| Compound | Symmetry | Theory | Bulk elastic modulus [GPa] |
|---|---|---|---|
| rhombohedral BeZn3Se3S | R3m, no. 160 | HSE06 | 69 |